According to r2SCAN+rVV10 with HSE06 band edges, Ti(0001) on LaScO3(001) (orthorhombic perovskite structure) has an electron barrier of 1.09 eV.
At the r2SCAN+rVV10 with HSE06 band edges level, Ir(001) bonded to SnO2(101) shows an electron barrier of 0.407 eV.
According to r2SCAN+rVV10 with HSE06 band edges, monolayer GaTe on Sc(0001) (remark: the sheet didn't stay whole; this method failed a lab check: a barrier's change between two contacts, against spectra) has an electron barrier of 0.886 eV and a hole barrier of 1.24 eV.
At the r2SCAN+rVV10 with HSE06 band edges level, the cubic TiC(100)/zircon-type ZrSiO4(110) interface (remark: this method failed a lab check: a barrier's change between two metals on one substrate) shows an electron barrier of 2.08 eV and a hole barrier of 4.41 eV.
According to r2SCAN+rVV10 with HSE06 band edges, the rutile-type RuO2(101)/orthorhombic BaCO3(100) interface (remark: this method failed a lab check: a barrier's change between two metals on one substrate) has an electron barrier of 3.41 eV and a hole barrier of 2.86 eV.
According to r2SCAN+rVV10 with HSE06 band edges, the orthorhombic LaRh(010)/tetragonal BaO2(001) interface (remark: this method failed a lab check: a barrier's change between two metals on one substrate) has an electron barrier of 0.436 eV and a hole barrier of 3.42 eV.
At the r2SCAN with HSE06 band edges level, the SiGe(100)/Ru2Si interface shows an electron barrier of 0.583 eV and a hole barrier of 0.451 eV.
According to r2SCAN+rVV10 with HSE06 band edges, an IrTe2 contact to HfS2 monolayer (remark: this method failed a lab check: a barrier's change between two contacts, against spectra) has an electron barrier of 0.299 eV and a hole barrier of 1.75 eV.
According to r2SCAN+rVV10 with HSE06 band edges, the tetragonal Hf3Ge(110)/monoclinic PrNbO4(010) interface (remark: this method failed a lab check: a barrier's change between two metals on one substrate; 4f levels left out) has an electron barrier of 0.941 eV and a hole barrier of 4.30 eV.
At the r2SCAN with HSE06 band edges level, the GaAs(100)/HfSi interface (remark: this method failed a lab check: a barrier's change between two contacts on one III–V crystal; this method failed a lab check: a barrier's change between two nitrides or other such compounds on Si or Ge) shows an electron barrier of 0.568 eV and a hole barrier of 0.657 eV.
According to r2SCAN+rVV10 with HSE06 band edges, Fm-3m Rh2P(111) on C2/c GdNbO4(22-1) (remark: this method failed a lab check: a barrier's change between two metals on one substrate; 4f levels left out) has an electron barrier of 1.36 eV and a hole barrier of 3.82 eV.
According to r2SCAN+rVV10 with HSE06 band edges, the fcc Cu(111)/orthorhombic Si2N2O(010) interface, coincidence cell 2 (remark: this method failed a lab check: a barrier's change between two metals on one substrate) has an electron barrier of 4.10 eV and a hole barrier of 2.55 eV.
At the r2SCAN+rVV10 with HSE06 band edges level, P21/m TaSe3(10-1) on P-3m1 CaZn2As2(0001) (remark: this method failed a lab check: a barrier's change between two metals on one substrate) shows an electron barrier of 1.34 eV and a hole barrier of -0.129 eV.
According to r2SCAN+rVV10 with HSE06 band edges, the α-Al(111)/cubic GaSb(110) interface (remark: this method failed a lab check: a barrier's change between two metals on one substrate) has an electron barrier of 0.452 eV and a hole barrier of 0.162 eV. In the lab, Al on GaSb shows a Schottky barrier for electrons of 0.6 eV (300 K, n-type, highest reported value).
At the r2SCAN+rVV10 with HSE06 band edges level, the monoclinic Nb2Se(100)/cubic AgSbF6(110) interface (remark: this method failed a lab check: a barrier's change between two metals on one substrate) shows an electron barrier of 0.364 eV and a hole barrier of 2.97 eV.
At the r2SCAN with HSE06 band edges level, the Si(111)/In interface shows an electron barrier of 0.734 eV and a hole barrier of 0.385 eV. Experimentally, In on Si has a Schottky barrier for electrons of 0.66 eV (n-type Si, electrochemically deposited polycrystalline metal, I-V).
At the r2SCAN+rVV10 with HSE06 band edges level, the cubic Ca(100)/CrVO4-type InVO4(011) interface (remark: this method failed a lab check: a barrier's change between two metals on one substrate) shows an electron barrier of 0.488 eV and a hole barrier of 4.16 eV.
At the r2SCAN+rVV10 with HSE06 band edges level, Pm-3m ScAl3(100) on R3m GeTe(11-20) (remark: this method failed a lab check: a barrier's change between two metals on one substrate) shows an electron barrier of 0.476 eV.
At the r2SCAN+rVV10 with HSE06 band edges level, Im-3m Mo(110) on Pnma SrGd2O4(100) (remark: this method failed a lab check: a barrier's change between two metals on one substrate; 4f levels left out) shows an electron barrier of 2.32 eV and a hole barrier of 2.76 eV.
At the r2SCAN+rVV10 with HSE06 band edges level, Fm-3m Ag(111) on P63/mmc K3P(10-10), fit 2 (remark: this method failed a lab check: a barrier's change between two metals on one substrate) shows an electron barrier of 0.465 eV and a hole barrier of 0.408 eV.
According to r2SCAN+rVV10 with HSE06 band edges, the body-centered cubic K(100)/orthorhombic Ba2PdF6(100) interface (remark: this method failed a lab check: a barrier's change between two metals on one substrate) has an electron barrier of 1.48 eV and a hole barrier of 2.54 eV.
According to r2SCAN+rVV10 with HSE06 band edges, the cubic Ca(110)/orthorhombic Ca3VN3(001) interface (remark: this method failed a lab check: a barrier's change between two metals on one substrate) has an electron barrier of 0.449 eV and a hole barrier of 1.46 eV.
According to r2SCAN+rVV10 with HSE06 band edges, Fm-3m Ag(111) on Fm-3m CeO2(111) (remark: this method failed a lab check: a barrier's change between two metals on one substrate) has an electron barrier of 0.717 eV and a hole barrier of 2.76 eV.
At the r2SCAN with HSE06 band edges level, CoGa on Si(110) (remark: this method failed a lab check: a barrier's change between two nitrides or other such compounds on Si or Ge) shows an electron barrier of 0.626 eV and a hole barrier of 0.493 eV.
According to r2SCAN+rVV10 with HSE06 band edges, a Zn(0001) contact to WSSe monolayer (Se side down) (remark: this method failed a lab check: a barrier's change between two contacts, against spectra) has an electron barrier of 0.812 eV and a hole barrier of 1.12 eV.
According to r2SCAN+rVV10 with HSE06 band edges, Fm-3m Cu(100) on Pna21 ZnSiN2(010) (remark: this method failed a lab check: a barrier's change between two metals on one substrate) has an electron barrier of 2.40 eV and a hole barrier of 2.48 eV.
According to r2SCAN+rVV10 with HSE06 band edges, the tetragonal MoSi2(110)/hexagonal WSe2(0001) interface (remark: this method failed a lab check: a barrier's change between two metals on one substrate) has an electron barrier of 0.394 eV and a hole barrier of 1.02 eV.
According to r2SCAN with HSE06 band edges, the InP(110)/NiGe interface (remark: this method failed a lab check: a barrier's change between two contacts on one III–V crystal; this method failed a lab check: a barrier's change between two nitrides or other such compounds on Si or Ge) has an electron barrier of 0.253 eV and a hole barrier of 1.08 eV.
According to r2SCAN+rVV10 with HSE06 band edges, the hexagonal Hf3Al3C5(0001)/ε-GaSe(0001) interface, coincidence cell 2 (remark: this method failed a lab check: a barrier's change between two metals on one substrate) has an electron barrier of 0.795 eV and a hole barrier of 0.985 eV.
At the r2SCAN+rVV10 with HSE06 band edges level, the hexagonal Sr(10-11)/tetragonal K2MgH4(001) interface (remark: this method failed a lab check: a barrier's change between two metals on one substrate) shows an electron barrier of 1.42 eV and a hole barrier of 3.18 eV.
According to r2SCAN with HSE06 band edges, the CdSe(10-10)/Sm interface (remark: this method failed a lab check: a barrier's change between two contacts on one III–V crystal; this method failed a lab check: a barrier's change between two nitrides or other such compounds on Si or Ge; 4f levels left out) has an electron barrier of -0.540 eV and a hole barrier of 1.96 eV.
According to r2SCAN with HSE06 band edges, Na on Ge(110) has an electron barrier of 0.686 eV and a hole barrier of -0.0334 eV.